First-principles data

Q: What does ωB97M-V//ωB97X-D3(BJ) give for the gas-phase ion-pair formation e⁻ + Zr(NH2)2 → Zr(NH2)⁺ + NH2⁻ + e⁻ (remark: not checked against measurements; a ground state's spin is unsure; spin-contaminated)?
A: The thermodynamic threshold energy at 0 K is 9.64 eV.

Q: What does r2SCAN-D4//ωB97X-D3(BJ) give for Cl⁺ fragment ion production via e⁻ + GaCl2(OCH2CF3) → GaCl(OCH2CF3) + Cl⁺ + 2e⁻ in the gas phase (remark: not checked against measurements)?
A: The thermodynamic threshold energy at 0 K is 17.20 eV.

Task: estimate the CCSD(T)//ωB97X-D3(BJ) result for the gas-phase negative-ion formation process AuO + e⁻ → O + Au⁻ (remark: not checked against measurements; includes a large, rough spin-orbit shift).
Answer: thermodynamic threshold energy at 0 K -0.10 eV

Q: What does r2SCAN-D4//ωB97X-D3(BJ) give for the gas-phase ion-pair formation e⁻ + BMe(NMe2) → B(NMe2)⁺ + CH3⁻ + e⁻ (remark: not checked against measurements)?
A: The thermodynamic threshold energy at 0 K is 11.24 eV.

Task: estimate the PBE0-D3(BJ)//ωB97X-D3(BJ) result for the gas-phase dissociative ionization e⁻ + Ga(allyl)Me2 → Ga(allyl)Me + CH3⁺ + 2 e⁻ (remark: not checked against measurements).
Answer: thermodynamic threshold energy at 0 K 13.06 eV

Task: estimate the PBE0-D3(BJ)//ωB97X-D3(BJ) result for the gas-phase dissociative electron attachment e⁻ + W(iPr)Cl5 → W(iPr)Cl4 + Cl⁻ (remark: not checked against measurements).
Answer: thermodynamic threshold energy at 0 K -1.56 eV

Q: What does PBE0-D3(BJ)//ωB97X-D3(BJ) give for the gas-phase dissociative ionization e⁻ + SiH(NMe2) → SiH + NMe2⁺ + 2 e⁻ (remark: not checked against measurements; a ground state's spin is unsure; the ion is taken intact, though it has a lower isomer)?
A: The thermodynamic threshold energy at 0 K is 12.62 eV.

Task: estimate the B2GP-PLYP-D3(BJ)//ωB97X-D3(BJ) result for the gas-phase dissociative electron attachment e⁻ + TeCl(NEtMe) → TeCl + NEtMe⁻ (remark: not checked against measurements).
Answer: thermodynamic threshold energy at 0 K 1.43 eV

Q: What does PBE0-D3(BJ)//ωB97X-D3(BJ) give for the gas-phase dissociative electron attachment e⁻ + MoCp(allyl) → Mo(allyl)⁻ + Cp (remark: not checked against measurements; a ground state's spin is unsure)?
A: The thermodynamic threshold energy at 0 K is 3.44 eV.

Q: What does B2GP-PLYP-D3(BJ)//ωB97X-D3(BJ) give for the gas-phase ion-pair formation e⁻ + ZrCp2Me2 → ZrCp2Me⁺ + CH3⁻ + e⁻ (remark: not checked against measurements)?
A: The thermodynamic threshold energy at 0 K is 8.34 eV.

Q: What does ωB97M-V//ωB97X-D3(BJ) give for the gas-phase dissociative electron attachment e⁻ + GeHMeCl → GeMeCl⁻ + H (remark: not checked against measurements)?
A: The thermodynamic threshold energy at 0 K is 0.81 eV.

Q: What does PBE0-D3(BJ)//ωB97X-D3(BJ) give for the gas-phase ion-pair formation e⁻ + PdCpF → PdCp⁺ + F⁻ + e⁻ (remark: not checked against measurements; a ground state's spin is unsure)?
A: The thermodynamic threshold energy at 0 K is 7.33 eV.

Task: estimate the ωB97M-V//ωB97X-D3(BJ) result for the reaction MoOF4(g) + e⁻ → MoOF3⁺(g) + F(g) + 2e⁻ (remark: not checked against measurements).
Answer: thermodynamic threshold energy at 0 K 13.49 eV

Q: What does PBE0-D3(BJ)//ωB97X-D3(BJ) give for the gas-phase dissociative electron attachment e⁻ + MoO2EtCl → MoO2Et⁻ (rearranged) + Cl (remark: not checked against measurements)?
A: The thermodynamic threshold energy at 0 K is 1.68 eV.

Q: What does PBE0-D3(BJ)//ωB97X-D3(BJ) give for F⁺ fragment ion production via e⁻ + HfHF3 → HfHF2 + F⁺ + 2e⁻ in the gas phase (remark: not checked against measurements)?
A: The thermodynamic threshold energy at 0 K is 24.40 eV.

Task: estimate the PBE0-D3(BJ)//ωB97X-D3(BJ) result for dissociative electron attachment to gas-phase TaCl4(OCH2CF3) producing TaCl4⁻ and OCH2CF3 (remark: not checked against measurements; a ground state's spin is unsure).
Answer: thermodynamic threshold energy at 0 K 2.10 eV

Task: estimate the PBE0-D3(BJ)//ωB97X-D3(BJ) result for the gas-phase ion-pair formation e⁻ + MoO2Cl(NEtMe) → MoO2(NEtMe)⁺ + Cl⁻ + e⁻ (remark: not checked against measurements).
Answer: thermodynamic threshold energy at 0 K 8.70 eV

Task: estimate the PBE0-D3(BJ)//ωB97X-D3(BJ) result for the gas-phase dissociative electron attachment e⁻ + Hf(NMe2)2(OH)2 → Hf(NMe2)2(OH) + OH⁻ (remark: not checked against measurements).
Answer: thermodynamic threshold energy at 0 K 3.95 eV

Q: What does B2GP-PLYP-D3(BJ)//ωB97X-D3(BJ) give for the gas-phase ion-pair formation e⁻ + ZnHPh → ZnH⁺ + Ph⁻ + e⁻ (remark: not checked against measurements)?
A: The thermodynamic threshold energy at 0 K is 10.38 eV.

Task: estimate the PBE0-D3(BJ)//ωB97X-D3(BJ) result for the gas-phase dissociative ionization e⁻ + ReO2F → ReOF + O⁺ + 2 e⁻ (remark: not checked against measurements).
Answer: thermodynamic threshold energy at 0 K 20.59 eV

Task: estimate the PBE0-D3(BJ)//ωB97X-D3(BJ) result for dissociative electron attachment to gas-phase RhBr(CO)3 yielding Rh(CO)3⁻ + Br (remark: not checked against measurements).
Answer: thermodynamic threshold energy at 0 K 0.87 eV

Q: What does CCSD(T)//ωB97X-D3(BJ) give for dissociative electron attachment to gas-phase MoSF4 yielding MoF4⁻ + S (remark: not checked against measurements; a large triples correction)?
A: The thermodynamic threshold energy at 0 K is 1.33 eV.

Q: What does r2SCAN-D4//ωB97X-D3(BJ) give for the electron-impact fragmentation of FCO gas into the cation CF⁺ and the atomic anion O⁻ (remark: not checked against measurements)?
A: The thermodynamic threshold energy at 0 K is 15.07 eV.

Q: What does PBE0-D3(BJ)//ωB97X-D3(BJ) give for the gas-phase dissociative electron attachment e⁻ + BMe2(NSi2H6) → BMe(NSi2H6) + CH3⁻ (remark: not checked against measurements)?
A: The thermodynamic threshold energy at 0 K is 4.28 eV.